Calculated properties

The reaction Al-O + HBr → Al-Br + H-O of one molecule with one Al-O bond in a-Al2SiO5 (at one 2.09 Å bond picked for a low transition state, with the attacked Al bonded to 5 O, and the leaving O to 1 Si and 2 Al at angles of 92° and 132° to the bond, at the transition state) was studied in r²SCAN+rVV10 (remark: a learned potential made the glass), where its atoms-in-molecules (AIM) charge on the Al undergoing attack equals 2.50 e, its Bader charge on the leaving O atom equals -1.56 e, its atoms-in-molecules (AIM) net charge of the molecule's bromine equals -0.40 e and its q_Bader(transferred H) equals 0.34 e.
Within r²SCAN+rVV10, the reaction Al-N + HCl → Al-Cl + H-N of one molecule with one Al-N bond in a-Al3O3N (at one 1.87 Å bond picked for a low transition state, with the attacked Al bonded to 2 O and 2 N, and the leaving N to 4 Al at angles of 82°, 110° and 156° to the bond, before the molecule comes) (remark: a learned potential made the glass) is found to have an atoms-in-molecules (AIM) charge on the Al undergoing attack of 2.45 e and a Bader charge on the leaving N atom of -2.39 e.
Within r²SCAN+rVV10, the reaction Al-O + HCl → Al-Cl + H-O of one molecule with one Al-O bond in a-HfAl2O5 (at one 1.8 Å bond picked for a low transition state and for a low product, with the attacked Al bonded to 4 O, and the leaving O to 3 Al at angles of 120° and 131° to the bond, in the product) (remark: a learned potential made the glass; other bonds change too; the molecule falls apart with no barrier) is found to have an atoms-in-molecules (AIM) charge on the Al undergoing attack of 2.49 e, a Bader charge on the leaving O atom of -1.51 e, an atoms-in-molecules (AIM) net charge of the molecule's chlorine of -0.83 e and a q_Bader(transferred H) of 0.64 e.